Computed values

## NdPr2Ce3N6 (space group C2/m, no. 12)
r2SCAN meta-GGA results
per-atom electron population of the occupied Nd(5d) states: 1.6
mean energy of the filled neodymium 5d states measured from the Fermi level: -2.59 eV
per-atom electron population of the occupied N(2p) states: 4.0
mean energy of the filled nitrogen 2p states measured from the Fermi level: -2.72 eV

## NbSe5 (space group Cmcm, no. 63)
r2SCAN+rVV10 results
wavelength at the reflectance minimum: 430 nm
reflectivity at the dip wavelength: 29 %

## NaGaBr3 (space group P21/m)
r2SCAN+rVV10 results
average electron effective mass: 1.10 m_0

## Pt6Rh5Mn (space group Immm, no. 71)
r2SCAN meta-GGA results
distance between nearest rhodium atoms: 2.71 Å
shortest Rh–Pt bond length: 2.72 Å
shortest Mn–Pt bond length: 2.73 Å

## Ga2Ni7Ca3 (space group R-3m, no. 166)
r2SCAN meta-GGA results
real permittivity ε′ at 633 nm: -8.6
ε_2 at 633 nm: 15

## β-boron trioxide
r2SCAN meta-GGA results
E_g (r2SCAN, no SOC): 9.36 eV
experimental value: B2O3 (phase not stated): band gap = 9.0 eV

## Y8SiTe3S3 (space group R-3m, no. 166)
r2SCAN+rVV10 results
real permittivity ε′ at 633 nm: 1.6
ε_2 at 633 nm: 10

## CdCs2GeS4 (space group Fddd, no. 70)
r2SCAN+rVV10 results
conduction-band effective mass along c: 0.80 m_0
electron mass parallel to the b-axis: 0.88 m_0
effective mass of electrons along the crystallographic a axis: 1.1 m_0

## PdZrSb2 (space group P4/nmm, no. 129)
HSE06 hybrid DFT results
calculated SOC-corrected band gap: 0.00 eV

## YBaB12 (space group P4/mmm, no. 123)
r2SCAN meta-GGA results
interband part of Im ε(ω) at a photon energy of 0.5 eV: 4.7
interband part of Im ε(ω) at a photon energy of 0.75 eV: 13
interband part of Im ε(ω) at a photon energy of 1 eV: 5.7
interband part of Im ε(ω) at a photon energy of 1.25 eV: 2.2
interband part of Im ε(ω) at a photon energy of 1.5 eV: 1.2
interband part of Im ε(ω) at a photon energy of 2 eV: 0.80

## SnTi5Sb2 (space group I4/mcm, no. 140)
r2SCAN meta-GGA results
atomic volume: 18.7 Å³/atom

## Rh4CaBa (space group F-43m, no. 216)
r2SCAN meta-GGA results
interband part of Im ε(ω) at a photon energy of 3 eV: 11
interband part of Im ε(ω) at a photon energy of 5 eV: 6.0

## NpMg3Cs2F12 (space group R-3m, no. 166)
r2SCAN+U results
depth of the other spin channel's band edge below the valence band maximum: 1.06 eV
opposite-spin CBM relative to the overall CBM: 0.34 eV

## CaLa3Cu2 (space group Pmc21)
r2SCAN meta-GGA results
Ca 3d partial density of states at the Fermi level per eV per Ca atom: 0.59
La 5d partial density of states at the Fermi level per eV per La atom: 1.14
La 4f partial density of states at the Fermi level per eV per La atom: 0.13
Cu 3d partial density of states at the Fermi level per eV per Cu atom: 0.084

## Ag3NaCs2F12 (space group R-3, no. 148)
HSE06 hybrid DFT results
calculated direct band gap: 3.88 eV
calculated SOC-corrected band gap: 3.84 eV

## Pd3PrS4 (space group Pm-3n, no. 223)
r2SCAN meta-GGA results
CIELAB lightness L*: 68
CIELAB a* (+ red, − green): 4
b*: 2
metric chroma C*_ab: 4